Simulation summary

the gas-phase reaction GaH3 + H2S → GaH2(SH) + H2
functional: r²SCAN-D4//PBE0-D3(BJ)
remark: not checked against measurements
ΔH_rxn at 298 K: -91.9 kJ/mol

the gas-phase dissociative electron attachment e⁻ + Mo(NtBu)2(NMe2)2 → Mo(NtBu)2(NMe2)⁻ + NMe2
functional: B2GP-PLYP-D3(BJ)//ωB97X-D3(BJ)
remark: not checked against measurements
thermochemical threshold E_th(0 K): 2.41 eV

amorphous mixed oxide of indium, gallium and zinc in the atomic proportions 2:2:1, O atom (bonded to 1 In and 2 Ga; 2.99 Å from the defect) at interstitial H (charge -1; as a hydroxyl; nearest metals In at 2.6 Å, In at 2.8 Å, In at 2.9 Å, Ga at 3.0 Å and In at 3.1 Å)
functional: r²SCAN
remark: not checked against measurements; a learned potential made the glass; the structure isn't a minimum in HSE06; metals trap two of the electrons, and in HSE06 such forms are almost never as stable as charge +1; includes a lasting rearrangement of the glass; without the cell's charged background, about 0.2 eV higher per unit of positive charge; with the core hole its sign may differ
initial-state contribution to the O 1s binding energy shift from the average over O atoms in the defect-free film: 0.58 eV
O 1s binding energy shift without final-state effects, relative to the same atom in the absence of the defect: -0.12 eV

orthorhombic BiPd₃ in Pmma, #51, r2SCAN-optimized geometry, lattice parameters a > b > c
functional: r²SCAN
average Fermi velocity: 4.84 ×10⁵ m/s

Cu(111) with 1.1 I/nm² on the terrace, etch step *Cu + *I → CuI(g) (the Cu is an adatom, and takes I from the terrace), 0.88 nm² slab cell
functional: transition-state theory on r²SCAN+rVV10
remark: not checked against measurements; a higher saddle may lie on the way; the products lie above the transition state
log10 of the rate coefficient for barrier crossing in s⁻¹ at 25 °C: 11.5
log10 of the rate coefficient for barrier crossing in s⁻¹ at 250 °C: 11.8
log10 of the rate coefficient for barrier crossing in s⁻¹ at 600 °C: 12.0

bare W(110) slab, Mo(CO)6 adsorbed on a full inhibitor layer of 1-hexyne (bound by BuCCH → C6H9* + ½ H2; 5.4 per nm²), at a gas pressure of 10 Pa, in a 1.48 nm² simulation cell
functional: transition-state theory on rev-vdW-DF2//r²SCAN+rVV10
remark: not checked against measurements; with estimated vibrations
log10 of the fractional coverage of physisorbed or chemisorbed intact molecules in equilibrium with the gas at 250 °C, not counting reactions: -10.1

S at the Σ3 (112)[1-10] symmetric tilt grain boundary in fcc Rh, interstitial, 5.65 solute atoms per nm²
functional: LAK + Landauer transport
remark: the same calculation in r2SCAN missed its lab check on pure metals' clean boundaries; the solute changed the boundary's structure; the functionals differ widely on the added resistance; may not be converged
RA_doped − RA_clean: 0.158 fΩ m²
Sharvin-corrected specific resistance: 0.505 fΩ m²
mean electron reflection probability: 54.1 %
ballistic Landauer conductance per unit area: 1.071 ×10¹⁵ S/m²

amorphous InGaZnO₄ quenched at 3 K/ps, Zn atom (bonded to 4 O and 1 H; to 4 O without the defect; 1.84 Å from the defect) at an O vacancy holding one H (charge -1; as H on metal; the missing O was bonded to 2 Ga and 2 Zn; nearest metals Zn at 1.3 Å, Zn at 1.6 Å, Ga at 2.3 Å, In at 2.8 Å and Ga at 3.2 Å)
functional: LAK on r²SCAN geometries
remark: such values missed their lab check; a learned potential made the glass; it may ionize in a larger cell; metals trap two of the electrons, and in HSE06 such forms are almost never as stable as charge +1
⁶⁷Zn NQCC (C_Q): -10.4 MHz

the gas-phase reaction SnMe2(NH2)2 → SnMe(NH2)2 + Me
functional: ωB97M-V//PBE0-D3(BJ)
BDE_298: 280.0 kJ/mol
ΔG_rxn at 298 K and 1 bar: 231 kJ/mol
ΔG_rxn at 500 K and 1 bar: 196 kJ/mol
ΔG_rxn at 700 K and 1 bar: 162 kJ/mol

gaseous Ru(acac)(CO), name: (acetylacetonato)(carbonyl)ruthenium
functional: r²SCAN-D4//ωB97X-D3(BJ)
remark: not checked against measurements; a ground state's spin is unsure; not a one-electron transition, so may not be a spectrum's first strong band
anion VDE: 1.85 eV

Lu-doped layered hexagonal Al₀.₇₅Sc₀.₂₅N (2.08% of cation sites, layers held flat), no applied stress, one SQS realization with cell contents Al₃₅Sc₁₂LuN₄₈
functional: HSE06 on r²SCAN+rVV10 geometries
remark: not checked against measurements
ΔE_v relative to wurtzite (anion alignment): 1.34 eV
CBO with respect to the wurtzite phase (anion-aligned, positive if higher than in wurtzite): -0.44 eV

CH₃CCH on Al/Rh-terminated RhAl(110)
functional: rev-vdW-DF2
change in zero-point vibrational energy (ZPVE) upon adsorption: 0.06 eV
net adsorbate charge (Bader partitioning of the electron density): -1.07 e
adsorption-induced work function shift Δφ for a surface area of 1.01 nm² per adsorbate: -0.52 eV
largest harmonic frequency of the adsorbed species: 3005 1/cm

a free-standing (101) film of 8 cation layers cut from polar orthorhombic (Pca21) ZrO2, polar axis c, with 4 H2O taken up on each face and 1 × (H⁺ taken off on the positive face and H⁺ added on the negative face) per 37 Å² cell
functional: one-shot HSE06 on r²SCAN+rVV10 orbitals and geometries
remark: not checked against measurements; some molecules are loosely bound and turn easily; sensitive to the arrangement of H; the k-mesh can miss a band edge
E_vac − E_CBM(bulk) at the positive polar face: 1.55 eV
E_vac − E_CBM(bulk) at the negative polar face: 0.25 eV

gaseous SiH2ClI⁺, doublet, cation of: chloroiodosilane
functional: ωB97X-D3(BJ)
zero-point energy E_ZP: 0.530 eV
lowest harmonic wavenumber ν̃_min: 60 1/cm
harmonic wavenumber of the highest-frequency mode: 2376 1/cm

rutile SnO2 in P42/mnm, Ti on Sn's site next to a vacancy of Sn, in the lowest form on its migration path
functional: r²SCAN
remark: an unsure charge correction; not checked against measurements
trace of the relaxation volume tensor for q = -4, E_F at the VBM: 7.1 Å^3
V_rel (q = -4, E_F = CBM): -27.2 Å^3

OH-terminated α-cristobalite SiO₂(101) bearing 4.9 single Si–OH groups per square nanometer, C atom (in C16H36MgN4; bonded to 3 H and C; C-C 1.50 Å; one of 2 alike) of reacted bis(N,N'-diisopropylacetamidinato)magnesium (turned into C16H36MgN4 (with H2 from the slab, on O)), θ = 0.61 nm⁻²
functional: PBEsol ΔSCF on r²SCAN+rVV10 geometries
remark: its lab check passed, but had no case like this; other products may be lower
C 1s core-electron binding energy (CEBE) from the adsorbate-free substrate's vacuum level on a scale anchored to one measured line: 291.50 eV

amorphous TiO₂ with 4.1×10¹⁴ OH/cm², reaction O-H* + MoCl5 → O-MoCl4* + HCl at a full inhibitor layer of 3-hexyne (bound by hexyne + H* → C6H11*; 2.7 per nm²), less one molecule per cell,, in-plane cell area 1.46 nm²
functional: rev-vdW-DF2//r²SCAN+rVV10
remark: not checked against measurements; an unconfirmed saddle; its electronic state is in doubt; one patch of a glass that a learned potential made
energy of the transition state with respect to the separated reactants: -0.08 eV
reaction barrier from the adsorbed state: 1.08 eV
shift of the transition-state energy by the inhibitor, inhibited less uninhibited surface, each at its best site: 0.63 eV

heavily phosphorus-doped Si₃Ge (P-4m2, doping concentration 3.8 × 10²⁰ cm⁻³, 3.12% of the Ge sublattice), ordered alloy phase, periodic dopants in the neutral charge state, undoped r2SCAN lattice vectors, spin-orbit effects omitted
functional: TASK on r²SCAN geometries
remark: the same calculation in HSE06 missed its lab check; the sampled k-points may miss some valleys
Fermi level position with respect to the valence band edge (E_F − E_v): 1.051 eV
conduction-electron optical mass m_opt: 0.438 m_e
unscreened Drude plasma energy: 1.09 eV

hydroxylated monoclinic HfO₂ (1̄11) facet with 2.3 terminal OH and 2.3 μ-OH groups per nm², N atom (bonded to 3 C, and to Hf of the surface) of intact adsorbed NEt3, θ = 0.76 nm⁻²
functional: r²SCAN on r²SCAN+rVV10 geometries
ground-state Bader charge of N: -1.10 e
Bader charge of N with the core hole (hole charge included): -1.12 e
Bader electron gain ΔN of the adsorbate in response to core ionization (overestimates the transferred charge): 0.15

Mo(110) (clean surface), F atom (in F5W; bonded to W) of the adsorbed product of the step WF6 → WF5* + F*, θ = 0.89 nm⁻²
functional: r²SCAN ΔSCF on r²SCAN+rVV10 geometries
remark: not checked against measurements; the product may have lower forms
initial-state component of the F 1s binding energy shift with respect to F bound to W in gaseous WF₆, vacuum-referenced by adding the adsorbate-free surface's work function: -3.17 eV

tetragonal BaTiO3 in P4mm, interstitial Mo, with the pure elements as reservoirs
functional: HSE
remark: the perfect host is probably unstable at 0 K; a lower state may be missing; an unsure finite-size correction; a hybrid suits this metal reservoir poorly; not checked against measurements
defect formation energy at the valence band maximum (q = +6): -7.60 eV

gas-phase reaction AlCl2(NiPr2) → AlHCl2 + iPrN=CMe2
functional: ωB97M-V//PBE0-D3(BJ)
remark: not checked against measurements; the saddle lies below the separated products
ΔH‡ (298 K), one step: 123.8 kJ/mol
Δ‡G (one step, 298 K, 1 bar): 126 kJ/mol
Δ‡G (one step, 500 K, 1 bar): 126 kJ/mol
Δ‡G (one step, 700 K, 1 bar): 126 kJ/mol

dissociation of an isolated Ti(O)H molecule into TiO and H⁻ upon capture of a free electron
functional: ωB97M-V//ωB97X-D3(BJ)
remark: not checked against measurements
thermochemical threshold E_th(0 K): 1.90 eV

SiClOC(CH₃)(CHC(CH₃)(O))* → acac* + SiCl* on the Si-terminated NiSi₂(111) surface, acac: acetylacetonate
functional: r²SCAN+rVV10//rev-vdW-DF2
remark: the same calculation in rev-vdW-DF2 missed its lab check
activation energy from the adsorbed reactant: 1.36 eV

β-Ga₂O₃ in C2/m, #12, Na replacing Ga (Na_Ga), Ga_oct site, defect charge -2
functional: GGA-PBEsol
5th to 6th shortest Na–O interatomic distance: 2.27 Å
Na–O stretching force constant for the 5th to 6th nearest O atoms: 1.8 eV/Å²

gas-phase dissociation TiCl(NMe2) → Ti(NMe2) + Cl
functional: PBE0-D3(BJ)//ωB97X-D3(BJ)
remark: not checked against measurements; a ground state's spin is unsure
0 K bond dissociation energy: 5.07 eV

S substituting for Cu at the (101)[010] symmetric tilt grain boundary in θ-CuAl2, 1.08 solute atoms per nm²
functional: LAK + Landauer transport
remark: the same calculation in r2SCAN missed its lab check on pure metals' clean boundaries; a lower structure of the clean boundary exists; may not be converged
RA_doped − RA_clean: 0.145 fΩ m²
Sharvin-corrected specific resistance: 0.822 fΩ m²
mean electron reflection probability: 44.0 %
ballistic Landauer conductance per unit area: 0.5357 ×10¹⁵ S/m²

ion-pair production in the gas phase (e + TaCl(OH) → TaCl⁺ + OH⁻ + e)
functional: r²SCAN-D4//ωB97X-D3(BJ)
remark: not checked against measurements; a ground state's spin is unsure
thermochemical threshold E_th(0 K): 11.42 eV

corundum (Al₂O₃), In replacing Al (In_Al)
functional: DD-RSH-CAM
remark: this charge state isn't settled
shortest In–O separation, defect charge +2: 1.92 Å
displacement of In from the lattice site in charge state +2: 0.33 Å
shortest In–O separation, defect charge +1: 2.00 Å
displacement of In from the lattice site in charge state +1: 0.16 Å
shortest In–O separation, defect charge 0: 2.01 Å
displacement of In from the lattice site in charge state 0: 0.14 Å

bixbyite In₂O₃, Ge replacing In (Ge_In), charge +1, on the In site with 6 O at 2.18 Å, atom: In with 6 O at 2.11 to 2.29 Å, 3.3 Å from the defect
functional: PBEsol ΔSCF on r²SCAN geometries
remark: such values missed their lab check, which had only other elements
ΔE_B(In 3d) relative to the same site in the perfect lattice: 0.41 eV
In 3d binding energy minus its site-averaged value in the defect-free lattice: 0.42 eV

intermediate in the aqueous cleavage of the Si-N bond of Si(NHSiH3)3-NH2 (a cluster model of silicon nitride) by H2O2 (keeping its O-O bond), 3 further explicit waters, etchant at 1 mol/L, associative path; at this point: adduct
functional: ωB97M-V/SMD//B3LYP-D4
Wiberg bond order (WBO) of the silicon–nitrogen bond to the leaving group: 0.43
intrinsic atomic orbital partial charge on the central silicon atom: 1.69 e
IAO atomic charge on the departing N atom: -0.77 e
Wiberg bond order (WBO) of the new silicon–oxygen bond: 0.49

gas-phase reaction Sr(acnac)2 → Sr(acnac) + acnac, acnac: 4-methylamino-3-penten-2-onato
functional: a collision-limit estimate on r²SCAN-D4//PBE0-D3(BJ)
remark: not checked against measurements
log10 of the upper limit to the high-pressure-limit rate constant (s⁻¹) at 200 °C: -26.4
log10 of the upper limit to the high-pressure-limit rate constant (s⁻¹) at 300 °C: -18.2
log10 of the upper limit to the high-pressure-limit rate constant (s⁻¹) at 400 °C: -12.5